{"formula": "La-Ni-Pt compound La2NiPt", "sg": "Amm2", "case": "neutral platinum vacancy (V_Pt)", "xc": "DFT (r2SCAN)", "ΔM_tot per vacancy [Bohr magnetons]": 0.00}
{"formula": "tetragonal sodium tetrathioantimonate", "sg": "P-42_1c", "xc": "DD-RSH-CAM with spin-orbit coupling", "computed energy gap [eV]": 4.02}
{"formula": "Sc4SiTe3(121) surface", "sg": "P2/c", "xc": "DFT (r2SCAN)", "E_vac − EF [eV]": 3.50}
{"formula": "La16OsO16Se3S8", "sg": "Cm", "xc": "hybrid DFT (HSE06)", "computed energy gap [eV]": 1.83}
{"formula": "copper beryllium gallium sulfide CuBe2GaS4", "sg": "I-4", "case": "elements: metals", "xc": "hybrid DFT (HSE06)", "minimum site-exchange energy of two unlike atoms [eV]": 0.43}
{"formula": "Eu-Y compound EuY", "sg": "P-3m1", "xc": "DFT (r2SCAN)", "magnetic moment [μB per atom]": 3.65}
{"formula": "Ti2VMo2", "sg": "R-3m", "case": "(0001) surface", "xc": "DFT (r2SCAN)", "surface formation energy [J/m^2]": 2.41}
{"formula": "Mg3Se2S", "sg": "Cc", "xc": "r2SCAN+rVV10", "hole polaron level depth (ε_pol − E_VBM) [eV]": 0.61, "hole self-trapping energy [eV]": 0.173}
{"formula": "MnFeCo2", "sg": "Fm-3m", "xc": "DFT (r2SCAN)", "magnetic moment [μB per atom]": 2.28}
{"formula": "scandium palladium telluride Sc4PdTe", "sg": "P2_1/m", "xc": "DFT (r2SCAN)", "maximum local magnetic moment [Bohr magnetons]": 0.23, "saturation magnetic polarisation Js [T]": 0.00, "magnitude of the spin polarisation P at the Fermi energy [%]": 0.00, "energy of the lowest non-ferromagnetic order relative to the ferromagnetic state [meV per magnetic atom]": -4}
{"formula": "lithium tantalum nitride LiTa2N3", "sg": "P6_3/mcm", "xc": "DFT (r2SCAN)", "bulk modulus B0 [GPa]": 258}
{"formula": "SnSiO3", "sg": "P2/c", "xc": "DFT (r2SCAN)", "formation energy [eV per atom]": -2.34}
{"formula": "two-layer pseudowollastonite (CaSiO3)", "sg": "C2/c", "case": "neutral Si vacancy, Si-rich", "xc": "DFT (r2SCAN)", "E_f [eV]": 11.45}
{"formula": "strontium lanthanum oxide Sr2La2O5", "sg": "Cmce", "case": "(110) surface, same facet, different termination", "xc": "DFT (r2SCAN)", "remark": "may be polar", "surface formation energy [J/m^2]": 1.16}
{"formula": "indium tungsten oxide In6WO12", "sg": "R-3", "xc": "DFT (PBEsol)", "hydrogenic donor ionization energy ED [meV]": 3.0, "donor Bohr radius [Å]": 65.6, "static relative permittivity εr screening a point charge": 37.0}
{"formula": "manganese cobalt silicide Mn2Co3Si", "sg": "P6_3/mmc", "xc": "DFT (r2SCAN)", "mean atomic volume [Å³/atom]": 12.2}
{"formula": "lead bismuth sulfide Pb2Bi2S5", "sg": "Pnma", "case": "(100) surface", "xc": "r2SCAN+rVV10", "surface formation energy [J/m^2]": 0.32}
{"formula": "V64AuSi31C32", "sg": "P-6m2", "case": "without spin polarization", "xc": "DFT (r2SCAN)", "mean atomic volume [Å³/atom]": 11.2}
{"formula": "ordered Hf0.5Zr0.5Zn(331) surface", "sg": "Fm-3m", "xc": "DFT (r2SCAN)", "E_vac − EF [eV]": 3.91}
{"formula": "LiNbF6", "sg": "R-3", "xc": "r2SCAN+rVV10", "mass density [g/cc]": 3.60, "signed distance to the hull of all other phases (positive above) [meV atom⁻¹]": -81, "cohesive energy of the solid [eV per atom]": 5.12}
{"formula": "Sc10Ge3Sb3", "sg": "P-62m", "xc": "DFT (r2SCAN)", "G [GPa]": 58, "elastic modulus (E) [GPa]": 142}
{"formula": "wolframite indium orthoniobate(010) surface", "xc": "r2SCAN+rVV10", "CBM depth below vacuum (semi-local functional) [eV]": 3.46, "semi-local DFT ionization potential (IP) [eV]": 7.26}
{"formula": "copper cadmium oxide Cu2CdO4", "sg": "I4_1/a", "case": "gap: HSE06, wavelength: 589, thickness: 500", "xc": "r2SCAN with independent particles and HSE06's gap", "variation of the optical absorption onset with polarisation [eV]": 0.00, "α(589 nm) [per μm]": 1.99, "theoretical maximum solar cell efficiency for a film 500 nm thick [%]": 20.1, "independent-particle electronic dielectric constant": 7.77}
{"formula": "AlSbSe3(010) surface", "sg": "Cmc2_1", "xc": "r2SCAN+rVV10", "IP [eV]": 5.58}